Computed values

ωB97M-V//ωB97X-D3(BJ) run on the gas-phase dissociative ionization e⁻ + Mo(CO)5(N2) → Mo(CO)4(N2)⁺ + CO + 2 e⁻ (remark: not checked against measurements; far from the other functionals) finished: thermodynamic energy threshold E_thr at 0 K = 9.17 eV
B2GP-PLYP-D3(BJ)//ωB97X-D3(BJ) run on dissociative electron ionisation of an isolated InF3(C2H4) molecule into InF2(C2H4)⁺, atomic fluorine and 2 outgoing electrons (remark: not checked against measurements) finished: thermodynamic energy threshold E_thr at 0 K = 12.37 eV
B2GP-PLYP-D3(BJ)//ωB97X-D3(BJ) run on the gas-phase dissociative electron attachment e⁻ + PtCl → Pt + Cl⁻ (remark: not checked against measurements; a ground state's spin is unsure) finished: thermodynamic energy threshold E_thr at 0 K = -0.26 eV
ωB97M-V//ωB97X-D3(BJ) run on SnBr⁻ formation by electron attachment to gas-phase SnBr2 with loss of a neutral bromine atom (remark: not checked against measurements) finished: thermodynamic energy threshold E_thr at 0 K = 1.87 eV
CCSD(T)//ωB97X-D3(BJ) run on gas-phase dissociative electron attachment e⁻ + BHMeCl → BHMe⁻ + Cl (remark: not checked against measurements) finished: thermodynamic energy threshold E_thr at 0 K = 5.24 eV
CCSD(T)//ωB97X-D3(BJ) run on dissociative attachment process e + TiHF → H⁻ + TiF in the gas phase (remark: not checked against measurements) finished: thermodynamic energy threshold E_thr at 0 K = 2.17 eV
r2SCAN-D4//ωB97X-D3(BJ) run on the gas-phase dissociative electron attachment e⁻ + WOCl4(SMe2) → WCl4(SMe2) + O⁻ (remark: not checked against measurements) finished: thermodynamic energy threshold E_thr at 0 K = 4.50 eV
B2GP-PLYP-D3(BJ)//ωB97X-D3(BJ) run on gas-phase dissociative ionization e⁻ + ZnEt2 → ZnEt + C2H5⁺ + 2 e⁻ (remark: not checked against measurements) finished: thermodynamic energy threshold E_thr at 0 K = 10.81 eV